Calculated properties

| Formula | Space group | System | Functional | Remark | Result |
|---|---|---|---|---|---|
| monoclinic ZrO2 | P2_1/c, #14 | N-for-O substitution next to an Al-for-Zr substitution, charge +3, spin 1/2, on the O site with 3 Zr at a mean 2.09 Å, about C1 symmetry, nucleus: N with 2 O at 1.30 to 1.35 Å, 1 Al at 1.92 Å and 1 Zr at 2.86 Å, part of the defect and with the most spin | HSE | - | isotropic ¹⁴N hfcc 40.3 MHz; ¹⁴N dipolar HFCC A_dip (A∥ = A_iso + 2A_dip) 34.1 MHz; ¹⁴N quadrupole coupling constant e²qQ/h 4.73 MHz; EFG asymmetry (V_xx − V_yy)/V_zz 0.40; local spin population from Voronoi analysis 0.563 electrons; s-orbital spin population in the atom's PAW sphere 0.021 electrons |
| bixbyite Y2O3 | - | Hf-for-Y substitution next to a Ge-for-Y substitution, most favourable atomic arrangement for each defect charge | HSE | not checked against measurements | hydrostatic strain-induced shift in formation energy for charge state q = 0 at ΔV/V = -1.5% -56 meV; hydrostatic strain-induced shift in formation energy for charge state q = 0 at ΔV/V = +1.5% 46 meV; E_f(ε) − E_f(0) for charge state q = 0, biaxial strain ε = -2% in the (001) plane, most favorable orientation -176 meV; E_f(ε) − E_f(0) for charge state q = 0, biaxial strain ε = +2% in the (001) plane, most favorable orientation -80 meV; change in defect formation energy at -1% strain under uniaxial stress along [110] for charge state 0, most favorable orientation -69 meV; change in defect formation energy at +1% strain under uniaxial stress along [110] for charge state 0, most favorable orientation -23 meV |
| BPSG oxide with atomic ratios B/Si = 3/14 and P/Si = 2/14 (simulation cell Si28B6P4O75) | - | reaction B-O + HBr → B-Br + H-O of one molecule with one B-O bond, reacted state of one typical bond of 1.35 Å, first shell of 3 O around the attacked B and 1 B + 1 Si around the departing O, whose bond angle is 142° | r²SCAN+rVV10 | the glass is a bond-switching model | attacked-B Bader charge 2.23 e; net Bader charge on the departing O -1.48 e; net Bader charge on the reacting molecule's Br -0.58 e; transferred-H Bader charge 0.67 e |
| AlN(0001) with 75% F coverage relative to the top-layer Al sites | - | surface Al atom (bonded to 3 N, and to F of the adsorbate; 4.4 Å below the adsorbate-free surface's top heavy atom) beside reacted CF2 (split into C (on Al and N) and 2 × F (on Al)), adsorbed at an areal density of 1.00/nm² | r²SCAN on r²SCAN+rVV10 geometries | the slab has an unscreened polarization field; other products may be lower | ground-state Bader charge of Al 2.42 e; q_Bader(Al) with the core hole (hole charge included) 2.75 e |
| zinc-blende SiGe | - | Zn interstitial, an ordered alloy, charge +1, spin 1/2, about Td symmetry, nucleus: Ge with 4 Si at 2.40 to 2.47 Å and 1 Zn at 2.83 Å, 2.83 Å from the atom with the most spin, mean of 6 alike | PBEsol on HSE06 geometries | another electronic state than HSE06's; not a gapped ground state in this method; the isotropic part lacks core polarization | isotropic hyperfine coupling A_iso of the ⁷³Ge nucleus 0.13 MHz; ⁷³Ge anisotropic hf coupling A_aniso (A∥ = A_iso + 2A_aniso) 0.01 MHz |
| clean Ge(111)-2×2 with adatoms | - | reaction Ga(C2H5)3(g) → Ga(C2H5)2* + C2H5* (dissociative adsorption; Ga(C2H5)2 goes to the Ge rest atom and C2H5 to the Ge adatom) at an adatom and the nearest rest atom (bare Ge and bare Ge), 1.66 nm² cell | r²SCAN+rVV10 | not checked against measurements | E_ads of the unreacted molecule (negative = bound) -1.17 eV; energy of reaction, from isolated reactants to product -1.74 eV |
| amorphous oxide of In and Ga in the atomic ratio 2:1 | - | O atom (bonded to 2 In and 1 Ga; 2.53 Å from the defect) at an O vacancy (charge 0; the missing O was bonded to 4 In; nearest metals In at 1.8 Å, In at 2.1 Å, In at 2.3 Å, In at 2.7 Å and Ga at 3.7 Å) | LAK on r²SCAN geometries | such values missed their lab check; a learned potential made the glass | ¹⁷O quadrupolar coupling constant C_Q 4.50 MHz |
| ZrSiO4 | I4_1/amd, #141 | oxygen divacancy, charge -3, spin 1/2, about C1 symmetry, nucleus: Zr with 6 O at 2.13 to 2.72 Å and 1 Zr at 3.09 Å, 3.09 Å from the atom with the most spin | HSE | not checked against measurements | e²qQ/h (⁹¹Zr) -36.7 MHz; EFG asymmetry (V_xx − V_yy)/V_zz 0.24 |
| TiSi2 | Fddd, #70 | randomly distributed substitutional Ta on Ti sites, concentration 19% on the titanium sublattice, 6.2 per 100 sites overall, frozen ions, orientationally averaged | LDA + Kubo-Greenwood on PBEsol geometries | the extrapolation to zero broadening is over 20% unsure; may be somewhat high, as the method gives the perfect crystal a resistivity too | electrical resistivity in the T → 0 limit 7.7 μΩ cm; ρ_res/c (c = defect concentration) 1.2 μΩ cm per % of sites |
| rutile SnO2 | P4_2/mnm, #136 | vacant O site next to a Zn-for-Sn substitution, charge +1, spin 1/2, about Cs symmetry, nucleus: Sn with 6 O at 2.01 to 2.08 Å, 4.72 Å from the atom with the most spin | r²SCAN on HSE06 geometries | the isotropic part lacks core polarization | isotropic component of the tin-119 hyperfine tensor 18.9 MHz; axial component b of the tin-119 hyperfine tensor (A∥ = A_iso + 2b) 0.37 MHz |
| Ir | Fm-3m, #225 | freestanding 1.52-nm-diameter nanowire oriented along the [111] direction, 85 atoms per period | r²SCAN | this method missed its lab check on elements' work functions | work function Φ 4.90 eV |
| a free-standing (101) film of 8 cation layers cut from monoclinic (P21/c) HfO2 | - | with 3 H2O taken up on each face per 41 Å² cell | r²SCAN+rVV10 | this method missed its lab check | surface energy (mean of both faces, relative to the crystal and free H2O at 0 K) 0.08 J m-2; energy of adsorption on the initially bare film, per H2O (negative when energetically favoured) -1.739 eV |